Relaxed structures from a DFT study of one Ar atom in silicon-rich hydrogenated amorphous silicon nitride (SiN:H) with 13% H (modelled as Si52N56H16)

They can include metastable forms, forms that only their symmetry keeps from distorting, and reference structures, such as a clean host or a free molecule. Many lattices were held, and may come from another functional. Learned potentials proposed many of the starting structures, and made any amorphous part.

A cell of the film with one added Ar (1 Ar, 16 H, 56 N and 52 Si atoms), relaxed in r2SCAN+rVV10:
125
Lattice="11.2671 -0.0066 -0.0688 -0.0067 11.2445 -0.048 -0.0685 -0.0476 11.0235" pbc="T T T"
N 10.635 7.042 0.034
H 5.15 8.766 0.233
H 10.966 4.387 0.289
Si 0.295 8.366 0.427
Si 1.969 0.194 0.52
H 0.549 0.553 0.517
H 9.602 1.211 0.54
N 2.853 1.648 0.562
Si 2.439 7.479 0.556
Si 3.483 4.811 0.739
N 4.87 5.906 0.664
N 7.804 6.081 0.812
Si 8.185 1.126 0.911
H 10.167 10.721 1.047
N 7.545 2.663 1.358
N 2.264 5.898 1.355
N 5.081 0.731 1.479
N 3.58 8.214 1.753
N 4.06 3.609 1.906
N 2.185 10.488 1.925
Si 3.812 1.887 1.971
Si 4.721 6.973 2.017
N 10.389 10.708 2.046
N 7.74 0.126 2.249
H 11.156 3.943 2.152
Si 0.552 9.762 2.222
Ar 10.708 6.538 2.416
Si 7.319 6.009 2.456
N 6.271 7.424 2.473
Si 6.093 0.282 2.755
Si 3.446 9.578 2.807
N 6.517 4.534 2.983
Si 9.025 10.655 3.037
Si 7.298 2.964 3.065
Si 2.383 5.953 3.096
N 5.337 10.011 3.245
Si 4.823 4.456 3.259
N 4.108 6.021 3.328
Si 6.554 8.796 3.402
N 8.301 9.111 3.415
Si 0.346 3.861 3.612
H 0.547 9.18 3.557
N 3.325 1.472 3.657
N 6.13 1.761 3.716
N 8.405 6.148 3.743
N 1.94 4.444 3.757
H 1.166 11.156 3.906
N 8.755 3.109 4.105
N 1.546 7.06 4.14
N 0.235 2.244 4.154
Si 1.667 1.22 4.328
Si 8.651 7.714 4.374
N 9.419 0.283 4.521
N 10.735 4.907 4.615
Si 4.737 2.017 4.713
Si 9.019 4.767 4.656
N 4.463 3.724 4.775
Si 2.243 8.514 4.834
Si 9.955 1.894 4.868
N 6.834 8.002 5.006
Si 0.169 6.434 5.103
H 6.33 7.116 5.126
N 10.158 7.604 5.126
Si 2.843 4.26 5.243
N 1.012 9.435 5.777
Si 9.017 10.577 5.858
N 1.844 1.093 6.032
H 8.434 4.957 6.002
N 7.247 10.521 6.042
N 3.33 7.827 6.071
H 7.653 1.78 6.231
Si 10.6 8.892 6.193
N 5.097 1.36 6.309
Si 6.462 9.038 6.427
Si 2.631 6.267 6.573
N 0.887 6.515 6.633
N 10.26 1.962 6.699
Si 2.167 2.674 6.702
Si 1.659 10.78 6.688
Si 6.706 0.796 6.803
H 10.377 4.566 6.889
Si 4.142 8.918 7.135
H 8.153 7.585 7.199
N 3.195 10.36 7.39
Si 10.194 0.348 7.509
Si 4.249 2.338 7.49
N 7.291 8.039 7.506
Si 10.753 3.379 7.639
N 10.31 8.237 7.817
N 0.48 10.918 7.945
N 1.23 3.373 7.965
H 5.121 3.415 8.013
H 7.545 3.578 7.953
Si 0.346 7.072 8.195
N 2.96 5.889 8.251
H 5.93 5.911 8.663
N 1.526 8.206 8.731
N 4.267 8.287 8.739
N 9.137 10.825 8.716
N 3.405 1.557 8.817
Si 1.878 4.685 8.943
Si 3.439 11.112 8.933
Si 7.804 0.669 9.007
Si 8.271 2.953 9.108
N 9.928 3.459 9.139
N 0.435 5.613 9.184
Si 7.024 7.897 9.163
Si 9.622 9.178 9.21
Si 0.976 9.785 9.21
Si 2.942 7.352 9.267
N 6.512 6.263 9.424
N 4.924 10.787 9.691
Si 5.299 9.116 9.86
N 8.476 8.147 9.98
N 2.246 10.563 10.03
Si 10.372 4.947 10.069
N 10.967 9.536 10.226
Si 3.539 2.459 10.266
N 2.884 4.049 10.268
N 5.275 2.354 10.463
N 7.221 0.388 10.636
Si 9.003 6.639 10.728
Si 5.554 0.688 10.854
Si 6.718 3.273 10.899
Si 6.324 5.498 10.931

A cell of the film with one added Ar (1 Ar, 16 H, 56 N and 52 Si atoms), relaxed in r2SCAN+rVV10:
125
Lattice="11.2671 -0.0066 -0.0688 -0.0067 11.2445 -0.048 -0.0685 -0.0476 11.0235" pbc="T T T"
Si 9.233 6.584 0.053
H 5.184 8.546 0.138
H 0.037 4.214 0.22
Si 2.017 0.134 0.543
H 0.578 0.426 0.484
H 9.627 1.315 0.597
N 2.847 1.62 0.596
N 4.869 5.89 0.647
Si 2.383 7.444 0.565
Si 0.19 8.298 0.715
Si 3.5 4.78 0.751
N 7.74 5.992 0.768
Ar 7.726 9.227 0.752
Si 8.208 1.22 0.968
N 10.287 7.235 1.146
H 10.199 10.802 1.108
N 2.264 5.852 1.345
N 7.525 2.733 1.382
N 5.1 0.721 1.518
N 3.577 8.21 1.73
N 4.084 3.591 1.928
Si 3.818 1.87 2.007
Si 4.725 6.974 1.995
N 2.248 10.526 1.989
H -0.014 3.904 2.135
N 10.426 10.796 2.105
Si 0.602 9.854 2.302
N 7.792 0.282 2.354
Si 7.304 6.002 2.421
N 6.272 7.42 2.48
Si 6.117 0.313 2.807
Si 3.488 9.565 2.81
Si 7.301 2.986 3.104
N 6.526 4.562 3.061
Si 2.387 5.949 3.072
Si 9.058 10.736 3.099
Si 4.826 4.462 3.29
N 4.109 6.025 3.31
N 5.366 10.014 3.262
Si 6.567 8.789 3.433
Si 0.381 3.875 3.549
N 8.3 9.204 3.473
N 8.524 6.193 3.561
H 0.566 9.313 3.649
N 3.331 1.486 3.709
N 6.126 1.79 3.759
N 1.972 4.446 3.767
H 1.155 11.201 3.94
N 1.533 7.109 4.028
N 8.78 3.14 4.119
N 0.254 2.3 4.218
Si 8.746 7.734 4.233
Si 1.676 1.247 4.391
N 10.763 5.008 4.42
Si 9.067 4.837 4.535
N 9.456 0.319 4.596
Si 4.743 2.031 4.76
N 4.471 3.737 4.815
Si 2.276 8.519 4.802
Si 9.976 1.929 4.925
Si 0.206 6.476 4.994
N 10.22 7.652 5.026
N 6.889 7.955 4.981
H 6.394 7.061 5.087
Si 2.848 4.251 5.261
N 1.066 9.439 5.786
H 8.509 5.109 5.883
Si 9.041 10.573 5.899
N 3.347 7.793 6.038
N 1.84 1.085 6.098
Si 10.646 8.91 6.134
N 7.272 10.481 6.086
N 5.112 1.349 6.348
H 7.67 1.731 6.256
Si 6.52 8.966 6.419
Si 2.654 6.239 6.563
N 0.905 6.462 6.561
H 10.426 4.503 6.748
Si 6.723 0.758 6.845
N 10.281 1.929 6.763
Si 2.172 2.674 6.76
Si 1.696 10.756 6.751
H 8.18 7.442 7.056
Si 4.183 8.866 7.11
N 3.251 10.315 7.412
Si 4.244 2.281 7.547
N 7.393 7.952 7.457
Si 10.216 0.289 7.584
Si 10.749 3.379 7.62
N 10.389 8.215 7.726
H 7.508 3.438 7.892
N 1.213 3.398 8.014
N 0.51 10.863 8.026
H 5.097 3.365 8.085
Si 0.406 7.066 8.112
N 2.962 5.868 8.251
H 5.75 5.864 8.649
N 1.597 8.183 8.658
N 4.338 8.211 8.702
N 9.16 10.696 8.792
N 3.41 1.459 8.863
Si 1.883 4.699 8.987
Si 3.5 11.007 8.982
Si 7.865 0.603 9.053
Si 8.246 2.917 9.087
N 9.858 3.568 9.08
Si 7.173 7.655 9.097
Si 9.677 8.996 9.164
N 0.444 5.7 9.26
N 6.479 6.096 9.323
Si 2.976 7.339 9.269
Si 1 9.681 9.275
N 5.001 10.674 9.746
N 8.716 7.706 9.799
Si 5.423 8.976 9.813
Si 10.454 4.856 10.123
N 2.296 10.45 10.083
Si 3.527 2.408 10.287
N 2.896 4.015 10.278
N 10.984 9.251 10.252
N 5.255 2.295 10.48
N 7.261 0.472 10.687
Si 5.576 0.641 10.888
Si 6.678 3.235 10.895
Si 6.287 5.435 10.877

A cell of the film (16 H, 56 N and 52 Si atoms), relaxed in r2SCAN+rVV10:
124
Lattice="11.2671 -0.0066 -0.0688 -0.0067 11.2445 -0.048 -0.0685 -0.0476 11.0235" pbc="T T T"
Si 9.192 6.683 0.064
H 11.16 4.284 0.175
H 5.239 8.68 0.21
Si 2.004 0.15 0.533
H 0.568 0.451 0.49
H 9.596 1.259 0.542
N 2.836 1.634 0.577
N 4.859 5.898 0.624
Si 2.367 7.447 0.559
Si 3.488 4.789 0.735
Si 0.187 8.314 0.719
N 7.745 5.987 0.768
Si 8.182 1.151 0.921
H 10.199 10.759 1.073
N 10.293 7.245 1.159
N 2.254 5.856 1.338
N 7.517 2.679 1.356
N 5.076 0.719 1.494
N 3.563 8.21 1.719
N 4.076 3.597 1.908
Si 3.806 1.875 1.988
Si 4.718 6.978 1.973
N 2.246 10.536 1.977
H -0.012 3.916 2.118
N 10.42 10.795 2.072
N 7.75 0.169 2.267
Si 0.603 9.865 2.3
Si 7.3 6 2.409
N 6.274 7.428 2.433
Si 6.098 0.286 2.769
Si 3.478 9.565 2.801
N 6.519 4.549 3.023
Si 9.04 10.694 3.042
Si 7.293 2.972 3.071
Si 2.383 5.955 3.065
N 5.348 10 3.241
Si 4.82 4.463 3.269
N 4.11 6.03 3.295
Si 6.568 8.786 3.391
N 8.3 9.156 3.382
Si 0.378 3.878 3.533
N 8.506 6.181 3.563
H 0.559 9.331 3.65
N 3.326 1.489 3.691
N 6.131 1.766 3.731
N 1.969 4.45 3.755
H 1.152 11.199 3.931
N 1.523 7.107 4.031
N 8.772 3.13 4.086
N 0.245 2.296 4.189
Si 8.735 7.724 4.22
Si 1.671 1.25 4.373
N 10.755 5.004 4.41
N 9.426 0.306 4.542
Si 9.058 4.822 4.523
Si 4.744 2.028 4.734
N 4.469 3.735 4.794
Si 2.259 8.521 4.804
Si 9.961 1.917 4.882
Si 0.191 6.475 4.993
N 10.197 7.643 5.038
N 6.89 7.968 4.971
H 6.399 7.072 5.079
Si 2.843 4.253 5.249
N 1.037 9.434 5.785
H 8.494 5.073 5.872
Si 9.026 10.579 5.866
N 3.332 7.8 6.047
N 1.824 1.091 6.082
N 7.257 10.492 6.051
H 7.659 1.741 6.238
Si 10.613 8.902 6.151
N 5.101 1.359 6.329
Si 6.512 8.978 6.415
Si 2.634 6.247 6.563
N 0.883 6.475 6.564
N 10.26 1.939 6.734
Si 2.15 2.682 6.743
H 10.413 4.517 6.728
Si 1.675 10.758 6.732
Si 6.711 0.764 6.818
H 8.2 7.515 7.129
Si 4.169 8.872 7.123
N 3.23 10.324 7.395
Si 10.208 0.305 7.55
Si 4.229 2.301 7.521
N 7.389 8.013 7.498
Si 10.723 3.393 7.601
N 10.341 8.222 7.765
H 7.45 3.45 7.906
N 1.189 3.409 7.997
N 0.493 10.872 8.007
H 5.081 3.385 8.06
Si 0.381 7.082 8.118
N 2.941 5.879 8.249
H 5.828 5.923 8.63
N 1.576 8.196 8.656
N 4.317 8.235 8.732
N 3.385 1.489 8.837
N 9.165 10.755 8.769
Si 7.834 0.612 9.03
Si 1.858 4.707 8.978
Si 3.464 11.039 8.955
Si 8.218 2.926 9.081
N 9.821 3.6 9.056
Si 7.138 7.767 9.152
Si 9.652 9.078 9.209
N 0.424 5.712 9.255
N 6.515 6.167 9.343
Si 2.954 7.348 9.269
Si 0.987 9.699 9.266
N 4.957 10.716 9.709
Si 5.391 9.04 9.839
N 8.614 7.934 9.969
Si 10.383 4.925 10.092
N 2.275 10.478 10.066
Si 3.518 2.422 10.27
N 2.878 4.024 10.266
N 10.986 9.291 10.264
N 5.251 2.302 10.459
N 7.23 0.377 10.657
Si 5.554 0.644 10.867
Si 6.673 3.24 10.888
Si 6.292 5.452 10.868

A cell of the film with one added Ar (1 Ar, 16 H, 56 N and 52 Si atoms), relaxed in r2SCAN+rVV10:
125
Lattice="10.9977 -0.0205 -0.093 -0.0211 11.4647 -0.0557 -0.0921 -0.0551 11.6884" pbc="T T T"
N 9.823 7.193 -0.102
N 7.201 10.769 -0.033
Si 2.009 4.701 0.11
N 1.212 1.097 0.321
Si 5.151 3.735 0.321
N 2.971 8.423 0.259
Si 8.831 11.139 0.369
Si 5.83 11.385 0.821
N 8.835 1.362 0.922
Si 7.415 5.646 0.895
Si 7.765 2.759 0.991
Si 8.786 8.192 0.957
Si 4.549 8.562 0.953
H 4.415 2.709 1.1
N 8.642 4.287 1.064
Si 1.529 8.29 1.225
N 0.931 9.929 1.215
N 5.747 5.12 1.291
N 3.012 4.782 1.64
N 9.265 9.803 1.577
N 4.876 10.149 1.619
Si 1.076 1.534 1.98
N 7.979 6.963 1.976
N 0.746 3.288 2.1
Si 10.132 4.112 2.14
Si 4.428 5.753 2.199
N 4.311 7.498 2.331
Si 10.744 10.239 2.349
N 6.869 2.612 2.532
N 10.841 0.494 2.558
Si 9.393 1.329 2.571
N 1.592 7.731 2.846
Si 6.6 0.933 2.873
Si 2.176 3.917 2.934
N 10.256 5.676 2.856
Si 4.25 10.905 3.074
N 9.478 2.93 3.193
N 8.204 0.467 3.405
Si 8.659 6.245 3.411
Si 2.702 1.119 3.591
Si 3.157 8.08 3.572
Si 0.672 6.452 3.68
H -0.046 9.59 3.733
Si 7.897 3.285 3.787
N 7.535 4.956 3.908
N 4.579 5.411 3.877
N 3.047 2.79 4.042
N 1.765 5.174 3.976
N 3.531 9.661 4.026
N 5.498 0.321 4.088
H 6.657 8.29 4.504
Si 6.012 5.115 4.783
Si 3.154 5.655 4.83
N 8.941 7.19 4.857
N 2.281 0.317 5.128
Si 8.433 0.762 5.068
N 2.957 7.298 5.11
N 7.898 2.41 5.289
H 9.844 0.61 5.44
N 5.516 3.61 5.513
Si 3.802 3.201 5.616
Si 10.511 6.613 5.557
Si 7.398 7.593 5.585
Si 3.075 10.322 5.568
N 7.421 11.019 5.709
Si 5.826 0.074 5.802
H 9.493 9.61 5.763
H 10.171 5.207 5.905
H -0.05 10.64 6.023
H 0.66 2.128 6.138
N 6.442 6.234 6.054
N 3.233 4.729 6.205
Si 6.721 2.849 6.45
Si 1.804 1.272 6.509
N 4.538 10.609 6.456
Si 2.206 7.664 6.615
N 2.073 9.364 6.622
Si 8.414 10.044 6.639
N 6.057 1.388 6.936
N 3.234 2.167 6.911
N 0.548 7.183 6.969
N 7.604 8.567 6.983
Si 0.644 10.22 7.225
N 7.081 3.997 7.706
Si 3.915 5.318 7.662
Si 6.238 5.549 7.662
N 1.414 0.206 7.835
N 3.233 6.922 7.802
N 8.86 11.042 7.994
H 8.211 0.326 8.217
H 7.974 3.96 8.196
Ar 0.195 4.196 8.203
Si 4.57 10.496 8.232
N 10.669 9.308 8.313
Si 6.897 8.332 8.501
Si 5.603 1.124 8.581
Si 3.65 2.448 8.61
Si -0.006 7.632 8.576
H 9.752 6.838 8.717
N 5.226 8.905 8.67
N 3.505 4.132 8.87
N 6.807 6.657 8.938
Si 3.979 7.749 9.117
Si 2.473 11.407 9.121
Si 9.397 10.061 9.291
H 6.793 1.268 9.461
N 7.951 9.068 9.656
N 2.655 1.604 9.752
N 0.992 7.499 10
H 0.161 2.471 10.117
N 4.485 6.354 10.132
Si 2.3 8.662 10.337
N 1.757 10.333 10.27
Si 3.726 4.833 10.431
H 6.741 2.841 10.483
Si 6.129 6.591 10.631
H 9.204 7.025 10.716
Si 1.45 2.313 10.842
N 9.946 10.781 10.79
Si 7.205 9.058 11.238
N 6.503 2.881 11.468
Si 0.416 6.751 11.514
N 5.745 8.169 11.467
Si 0.652 10.883 11.478
H 4.89 0.569 11.584

A cell of the film with one added Ar (1 Ar, 16 H, 56 N and 52 Si atoms), relaxed in r2SCAN+rVV10:
125
Lattice="10.9977 -0.0205 -0.093 -0.0211 11.4647 -0.0557 -0.0921 -0.0551 11.6884" pbc="T T T"
N 9.818 7.183 -0.105
N 7.196 10.759 -0.038
Si 2.005 4.693 0.11
N 1.21 1.088 0.317
Si 5.145 3.726 0.314
N 2.967 8.414 0.254
Si 8.826 11.13 0.364
Si 5.825 11.376 0.817
N 8.829 1.353 0.918
Si 7.41 5.637 0.891
Si 4.544 8.553 0.949
Si 7.759 2.75 0.987
Si 8.781 8.182 0.954
H 4.408 2.701 1.094
N 8.637 4.278 1.06
Si 1.525 8.282 1.22
N 0.926 9.921 1.21
N 5.741 5.111 1.287
N 3.008 4.773 1.638
N 9.26 9.793 1.572
N 4.871 10.141 1.614
Si 1.07 1.526 1.976
N 7.974 6.954 1.974
N 0.741 3.28 2.096
Si 10.127 4.104 2.137
Si 4.424 5.744 2.196
N 4.307 7.49 2.327
Si 10.739 10.23 2.344
N 6.864 2.603 2.529
N 10.836 0.486 2.552
Si 9.388 1.32 2.567
N 1.589 7.724 2.84
Si 6.595 0.923 2.868
Si 2.171 3.909 2.931
N 10.252 5.669 2.85
Si 4.244 10.897 3.069
N 9.473 2.922 3.189
N 8.199 0.459 3.401
Si 8.654 6.235 3.408
Si 2.696 1.11 3.588
Si 3.153 8.071 3.568
H 10.947 9.562 3.635
Si 0.668 6.447 3.672
Si 7.892 3.276 3.784
N 7.529 4.946 3.904
N 4.575 5.403 3.873
N 3.041 2.782 4.039
N 1.76 5.167 3.971
N 3.524 9.653 4.022
N 5.492 0.31 4.083
H 6.654 8.273 4.5
Si 6.006 5.104 4.78
Si 3.149 5.647 4.825
N 8.937 7.175 4.858
N 2.274 0.31 5.125
Si 8.426 0.752 5.064
N 2.952 7.289 5.106
N 7.893 2.402 5.286
H 9.838 0.602 5.438
N 5.509 3.6 5.507
Si 10.512 6.6 5.548
Si 3.796 3.192 5.613
Si 7.393 7.579 5.583
Si 3.067 10.313 5.564
N 7.415 11.007 5.704
Si 5.82 0.061 5.797
H 9.489 9.598 5.759
H 10.193 5.183 5.861
H -0.06 10.644 6.026
H 0.657 2.125 6.143
N 6.436 6.221 6.053
N 3.225 4.72 6.2
Si 6.712 2.839 6.445
Si 1.8 1.264 6.508
N 4.531 10.597 6.452
Si 2.197 7.653 6.611
N 2.06 9.353 6.613
Si 8.41 10.032 6.634
N 6.051 1.376 6.929
N 3.23 2.159 6.908
N 0.543 7.158 6.971
N 7.599 8.555 6.979
Si 0.637 10.214 7.223
N 7.062 3.983 7.706
Si 3.901 5.309 7.659
Si 6.225 5.537 7.661
N 1.413 0.197 7.833
N 3.228 6.916 7.797
N 8.854 11.03 7.989
Ar 10.681 4.05 8.138
H 8.204 0.313 8.212
H 7.944 3.94 8.212
Si 4.566 10.487 8.229
N 10.666 9.298 8.308
Si 6.893 8.32 8.498
Si 5.598 1.118 8.575
Si 3.645 2.443 8.606
Si -0.012 7.621 8.573
H 9.74 6.838 8.719
N 5.222 8.897 8.667
N 3.476 4.126 8.867
N 6.801 6.646 8.934
Si 3.975 7.741 9.113
Si 2.472 11.396 9.119
Si 9.393 10.05 9.287
H 6.791 1.259 9.454
N 7.947 9.056 9.652
N 2.662 1.59 9.752
N 0.987 7.49 9.997
H 0.179 2.463 10.106
N 4.479 6.345 10.127
Si 2.296 8.652 10.333
N 1.753 10.324 10.266
Si 3.717 4.826 10.428
H 6.733 2.824 10.479
Si 6.123 6.581 10.627
H 9.198 7.009 10.714
Si 1.459 2.304 10.84
N 9.941 10.772 10.784
Si 7.201 9.048 11.235
N 6.497 2.872 11.464
Si 0.41 6.742 11.511
N 5.74 8.159 11.463
Si 0.647 10.875 11.473
H 4.886 0.56 11.579

A cell of the film with one added Ar (1 Ar, 16 H, 56 N and 52 Si atoms), relaxed in r2SCAN+rVV10:
125
Lattice="10.9977 -0.0205 -0.093 -0.0211 11.4647 -0.0557 -0.0921 -0.0551 11.6884" pbc="T T T"
N 9.823 7.195 -0.089
N 7.201 10.767 -0.037
Si 2.007 4.708 0.111
N 1.187 1.12 0.286
Si 5.147 3.739 0.319
N 2.969 8.421 0.264
Si 8.83 11.142 0.365
Si 5.828 11.384 0.816
N 8.83 1.369 0.914
Si 7.412 5.652 0.907
Si 7.758 2.762 0.991
Si 8.785 8.195 0.967
Si 4.547 8.562 0.954
H 4.413 2.712 1.099
N 8.631 4.292 1.087
Si 1.526 8.299 1.233
N 0.935 9.943 1.21
N 5.742 5.124 1.293
N 3.01 4.784 1.639
N 9.267 9.809 1.575
N 4.871 10.151 1.615
Si 1.072 1.548 1.954
N 7.98 6.968 1.991
N 0.741 3.298 2.092
Si 10.127 4.115 2.147
Si 4.423 5.756 2.2
N 4.305 7.501 2.335
Si 10.746 10.251 2.343
N 10.842 0.506 2.538
N 6.864 2.609 2.53
Si 9.391 1.332 2.564
Si 6.599 0.928 2.866
Si 2.172 3.921 2.93
N 10.254 5.674 2.866
N 1.581 7.737 2.856
Si 4.243 10.907 3.069
N 9.477 2.928 3.195
N 8.204 0.464 3.394
Si 8.66 6.239 3.422
Si 2.692 1.121 3.584
Si 3.15 8.082 3.575
Si 0.666 6.45 3.694
H -0.043 9.611 3.731
Si 7.892 3.281 3.784
N 7.529 4.951 3.908
N 4.574 5.414 3.876
N 3.036 2.79 4.037
N 1.766 5.175 3.974
N 3.519 9.666 4.022
N 5.497 0.312 4.079
H 6.683 8.273 4.5
Si 6.005 5.11 4.779
Si 3.152 5.657 4.83
N 8.951 7.154 4.886
N 2.272 0.327 5.129
Si 8.431 0.755 5.059
N 2.954 7.299 5.113
N 7.892 2.402 5.28
H 9.843 0.609 5.43
N 5.505 3.598 5.488
Si 3.795 3.2 5.609
Si 10.518 6.573 5.591
Si 7.403 7.575 5.594
Si 3.066 10.327 5.565
N 7.424 11.002 5.694
Si 5.827 0.057 5.79
H 9.504 9.598 5.767
H 10.194 5.171 5.996
H -0.056 10.676 6.047
N 6.43 6.227 6.055
H 0.664 2.15 6.185
N 3.227 4.727 6.203
Si 6.703 2.837 6.429
N 4.537 10.597 6.449
Si 1.81 1.28 6.521
Si 2.205 7.667 6.619
N 2.062 9.367 6.615
Si 8.417 10.033 6.634
N 6.059 1.371 6.918
N 3.249 2.164 6.909
N 0.558 7.17 6.988
N 7.607 8.558 6.985
Si 0.648 10.234 7.235
N 7.041 3.979 7.688
Si 3.901 5.315 7.663
Si 6.221 5.54 7.661
N 1.437 0.21 7.848
N 3.236 6.926 7.803
N 8.852 11.035 7.99
H 8.201 0.317 8.21
H 7.93 3.928 8.173
Si 4.582 10.488 8.226
N 10.678 9.318 8.317
Si 6.902 8.32 8.503
Si 5.621 1.12 8.567
Si 3.677 2.447 8.605
Si -0.003 7.642 8.581
H 9.738 6.88 8.709
N 5.233 8.9 8.67
N 3.483 4.13 8.871
N 6.806 6.645 8.937
Si 3.983 7.748 9.12
Si 2.502 11.399 9.127
Si 9.395 10.059 9.289
H 6.816 1.267 9.442
Ar 9.531 4.343 9.721
N 7.955 9.057 9.659
N 2.724 1.582 9.768
H 0.292 2.488 9.941
N 0.989 7.503 10.009
N 4.487 6.352 10.132
Si 2.303 8.661 10.342
N 1.767 10.334 10.272
Si 3.721 4.834 10.431
H 6.727 2.824 10.479
Si 6.13 6.586 10.633
H 9.212 7.047 10.722
Si 1.49 2.317 10.802
N 9.944 10.782 10.785
Si 7.206 9.054 11.241
N 6.501 2.891 11.465
Si 0.417 6.76 11.525
N 5.744 8.166 11.469
Si 0.65 10.891 11.466
H 4.892 0.57 11.579

A cell of the film with one added Ar (1 Ar, 16 H, 56 N and 52 Si atoms), relaxed in r2SCAN+rVV10:
125
Lattice="10.9977 -0.0205 -0.093 -0.0211 11.4647 -0.0557 -0.0921 -0.0551 11.6884" pbc="T T T"
N 9.823 7.189 -0.095
N 7.196 10.761 -0.035
Si 2.033 4.71 0.129
N 1.164 1.142 0.264
Si 5.137 3.738 0.333
N 2.968 8.421 0.266
Si 8.825 11.136 0.365
Si 5.826 11.384 0.82
N 8.82 1.36 0.918
Si 7.411 5.647 0.899
Si 7.752 2.758 0.99
Si 8.785 8.189 0.961
Si 4.546 8.562 0.958
H 4.4 2.715 1.116
N 8.634 4.286 1.063
Si 1.522 8.3 1.23
N 0.936 9.949 1.204
N 5.743 5.124 1.297
N 9.268 9.802 1.573
N 4.87 10.15 1.619
N 3.019 4.792 1.653
Si 1.067 1.553 1.944
N 7.979 6.962 1.985
N 0.741 3.301 2.095
Si 10.126 4.114 2.137
Si 4.429 5.76 2.208
N 4.305 7.503 2.34
Si 10.747 10.252 2.338
N 10.841 0.508 2.529
N 6.862 2.608 2.533
Si 9.387 1.331 2.563
Si 6.599 0.928 2.869
Si 2.171 3.922 2.935
N 10.251 5.672 2.861
N 1.577 7.738 2.854
Si 4.242 10.908 3.073
N 9.474 2.93 3.188
N 8.204 0.464 3.4
Si 8.657 6.236 3.419
Si 2.687 1.12 3.581
Si 3.146 8.083 3.576
Si 0.663 6.449 3.691
H -0.039 9.617 3.728
Si 7.892 3.28 3.785
N 7.527 4.949 3.909
N 4.573 5.411 3.881
N 3.033 2.788 4.038
N 1.762 5.176 3.978
N 3.513 9.668 4.022
N 5.495 0.316 4.084
H 6.684 8.279 4.492
Si 6.004 5.106 4.782
Si 3.15 5.657 4.833
N 8.946 7.15 4.882
N 2.261 0.326 5.128
Si 8.431 0.755 5.064
N 2.952 7.299 5.113
N 7.897 2.404 5.285
H 9.843 0.606 5.435
N 5.506 3.595 5.499
Si 3.793 3.197 5.611
Si 10.514 6.57 5.587
Si 7.398 7.575 5.586
Si 3.059 10.329 5.564
N 7.423 10.999 5.695
Si 5.828 0.061 5.795
H 9.5 9.586 5.752
H 10.191 5.168 5.99
N 6.419 6.234 6.049
H -0.066 10.666 6.057
H 0.657 2.151 6.191
N 3.224 4.724 6.205
Si 6.713 2.844 6.44
N 4.53 10.604 6.445
Si 1.802 1.277 6.523
Si 2.202 7.666 6.619
N 2.058 9.366 6.617
Si 8.416 10.022 6.624
N 6.079 1.371 6.932
N 3.244 2.16 6.909
N 0.556 7.163 6.984
N 7.603 8.552 6.981
Si 0.642 10.225 7.244
N 7.055 4.007 7.682
Si 3.896 5.313 7.665
Si 6.212 5.551 7.655
N 3.229 6.923 7.804
N 1.425 0.208 7.855
N 8.851 11.015 7.983
H 7.96 4.007 8.142
H 8.187 0.287 8.195
Si 4.569 10.485 8.22
N 10.67 9.294 8.32
Si 6.895 8.321 8.499
Si 5.605 1.107 8.569
Si 3.681 2.441 8.603
Si 0.002 7.618 8.586
H 9.768 6.805 8.728
N 5.227 8.899 8.663
N 3.489 4.123 8.876
N 6.802 6.648 8.933
Si 3.979 7.747 9.119
Si 2.5 11.396 9.128
Si 9.389 10.043 9.288
H 6.753 1.206 9.497
Ar 9.116 2.437 9.479
N 7.947 9.053 9.658
N 2.747 1.57 9.775
H 0.456 2.729 9.924
N 0.997 7.497 10.011
N 4.486 6.352 10.128
Si 2.303 8.66 10.344
N 1.763 10.333 10.272
Si 3.725 4.835 10.434
H 6.699 2.822 10.488
Si 6.128 6.587 10.63
H 9.2 7.006 10.727
Si 1.561 2.353 10.826
N 9.937 10.777 10.78
Si 7.201 9.05 11.241
N 6.482 2.881 11.475
Si 0.417 6.751 11.523
N 5.739 8.164 11.47
Si 0.644 10.898 11.458
H 4.888 0.569 11.585
